crystal & space group & theory & log moment slope with log volume & hydrostatic bulk modulus [GPa] \\
\hline
La₅Pb₃S & P6₃/mcm & r²SCAN & 0.19 & 54.2 \\